Calculated properties

Calculations on Ba substituting for La (13-fold site) in La6CoTe2 (space group P31m) (1 in 18) with HSE06 yield a mean density of states in a window of roughly ±0.4 eV centred on EF of 0.824 states/eV per atom.
With HSE06, we obtain for the (110) facet of LaPt₃Al₂ (space group Cmcm) (t_film = 12.7 Å) a mean density of states in a window of roughly ±0.2 eV centred on EF of 0.405 states/eV per atom.
Calculations on the (001) surface of NpS (space group Fm-3m) (13.5 Å film) with PBEsol+SOC yield a mean density of states in a window of roughly ±0.2 eV centred on EF of 3.049 states/eV per atom, a largest local magnetic moment (spin contribution) of 3.347 μB and a maximum on-site orbital magnetic moment (absolute value) of 2.840 μB.
Calculations on a Cr atom occupying a Ge lattice site in Y₅Ge₃ (space group P6₃/mcm) (1-in-12 replacement) with r2SCAN+rVV10 (remark: doubtful) yield a total magnetization of the cell of 3.715 μB.
Calculations on a sheet of epsilon-InSe (space group P-6m2) (3 layers) with r2SCAN+D3(BJ) yield a VBM depth below vacuum of 5.76 eV.
Calculations on the (101) facet of BaScAs (space group P4/nmm) (t_film = 15.9 Å) with BEEF-vdW (remark: doubtful: it includes the strain energy of another functional's geometry) yield a surface energy per unit area of 0.78 J m⁻².
With rSCAN, we obtain for the (101) surface of BaPbCl4 (space group P4/mmm) (4.1 Å film) a theoretical band gap of 3.55 eV.
With GFN1-xTB (tight binding), we obtain for NbMoS₂Se₂ (space group P6̄m2) (remark: doubtful: it relaxed to a cell whose proportions differ from the given one's by over 8%) a mean density of states in a window of roughly ±0.4 eV centred on EF of 0.665 states/eV per atom.
Calculations on the (100) facet of ZrCoSi (space group Pnma) (t_film = 12.8 Å) with r2SCAN+rVV10 yield a surface energy per unit area of 2.69 J m⁻².
Calculations on Ca₉Te₂SeC₉ (space group P6̄2m) with rSCAN yield a directional harmonic mean hole mass ⟨1/mh*⟩⁻¹ of 0.486 m_e, a median optical transition energy of 5.226 eV and a formation energy referenced to the P6̄m2 phases of Ca₃SeC₃ and Ca₃TeC₃ of 2.699 meV atom⁻¹.
Calculations on a neutral missing Zn atom in Rh₃Zn (space group I4/mmm) (calculated in a cell of 32 atoms) with HSE12s yield a mean density of states in a window of roughly ±0.4 eV centred on EF of 0.618 states/eV per atom.
Calculations on a neutral missing Zn atom (site 2 of 2) in Ag₁₂Zn₃Ga (space group P4/mmm) (calculated in a cell of 32 atoms) with r2SCAN yield a mean density of states in a window of roughly ±0.4 eV centred on EF of 0.262 states/eV per atom.
Calculations on a neutral missing Rh atom in SrRh₄Si₃ (space group P4/mmm) (calculated in a cell of 32 atoms) with r2SCAN yield a mean outward relaxation of the nearest neighbours around the defect of 0.035 Å and a maximum displacement of a host atom from its unrelaxed position of 0.152 Å.
With PET-MAD-S 1.6 (machine-learned potential), we obtain for the (110) facet of Zr₃Pd₅ (space group P4/mmm) (t_film = 7.3 Å) a surface energy per unit area of 1.58 J m⁻².
With LDA+SOC, we obtain for an isolated sheet of AlSiTe (space group R3̄m) (layer number N = 1) an enthalpy of formation of -0.19 eV/atom.
With BEEF-vdW, we obtain for Ti₂PdGe₂ (space group P4/mbm) a mean density of states in a window of roughly ±0.4 eV centred on EF of 0.745 states/eV per atom.